Within DFT-PBEsol, NbVO5 in P4/nmm (+1% uniaxial strain along [001]) is found to have a mean atomic volume of 13.4 Å³ per atom. Pb₄S₂SeTe in R3m (R3m atomic arrangement with 10% mixed pairs) was studied in SevenNet-0 (machine-learned potential), where its ΔEf equals -0.51 eV atom⁻¹.